Calculated properties

Task: estimate the PBEsol+DMFT result for TiGa7 [Fm-3m].
Answer: maximum PM-phase persistent d-shell moment 0.204 μ_B, max. instantaneous d moment 1.675 μ_B and m*/m_band 1.095

Task: estimate the PBEsol+DMFT result for Mn3SnN [Cmcm].
Answer: maximum PM-phase persistent d-shell moment 2.721 μ_B and max. instantaneous d moment 3.096 μ_B

Q: What does PBEsol+DMFT give for Pt12CoNi2 [I4/m]?
A: The maximum PM-phase persistent d-shell moment is 1.554 μ_B, the max. instantaneous d moment is 1.883 μ_B and the m*/m_band is 1.720.

Q: What does PBEsol+DMFT give for FeNiSn [F-43m]?
A: The maximum PM-phase persistent d-shell moment is 2.429 μ_B and the max. instantaneous d moment is 2.677 μ_B.